## Ge3SiO8 (C2/m)
PBEsol results
lattice constant a: 8.716 Å
lattice constant b: 5.676 Å
lattice constant c: 4.373 Å

## Ag3Al (I4/mmm)
PBEsol results
volume: 16 Å³/atom

## iridium oxide IrO$_{2}$ (P4$_{2}$/mnm, No. 136), F incorporated on the O sublattice, site fraction 1/16
LDA results
density of states within about 0.4 eV of the Fermi level: 0.480 states/eV per atom

## TiNbCN (C2/m), (010) surface, 7.7 Å film
r2SCAN results
density of states within about 0.2 eV of the Fermi level: 0.411 states/eV per atom

## Ag(001) surface (Fm$\bar{3}$m, No. 225), 10.4 Å thin film
PET-OMAD-S (machine-learned potential) results
surface energy: 1.2 J/m2
measured: Ag (Fm-3m): mean surface energy = 1.14 J/m² (crystal-vapor)

## TaNb2WO8 (Cmm2), (010) surface, 7.0 Å film
r2SCAN results
density of states within about 0.2 eV of the Fermi level: 0.446 states/eV per atom

## H2FeO2, sheet
r2SCAN results
remark: doubtful: the cells may differ in a second way, such as a distortion that only some of them made, so their differences needn't come from the stated change
lattice constant a: 3.228 Å
height between the outermost atoms: 3.970 Å

## ordered InSe$_{0.75}$S$_{0.25}$ (P3m1, No. 156), Cl incorporated on the S sublattice, site fraction 1/4
PBE+D3(BJ) results
remark: doubtful: the moment doesn't fit the electron count, so bands are partly filled on this k-mesh
net spin moment of the cell: 0.556 μB
largest spin moment on one atom: 0.048 μB

## ordered SrZr$_{0.5}$Ti$_{0.5}$O$_{3}$ (I4/m, No. 87), La incorporated on the Sr sublattice, site fraction 1/6
r2SCAN results
substitution energy: -0.3 eV

## HfTiN2 (P4/mmm)
PBE results
density of states within about 0.4 eV of the Fermi level: 0.413 states/eV per atom

## Bi$_{2}$Te$_{2}$S (R$\bar{3}$m, No. 166), freestanding sheet, 3 layers thick
r²SCAN+D4 results
ionization energy: 5.1 eV

## cadmium oxide CdO (F$\bar{4}$3m, No. 216)
PBE results
remark: doubtful
longitudinal speed of sound in a polycrystal: 4.290 km/s
transverse speed of sound in a polycrystal: 1.677 km/s
elastic Debye temperature: 220.5 K
measured: CdO (NaCl type, Fm-3m): Debye temperature = 255 K (298 K, diffraction, X-ray Debye-Waller factors)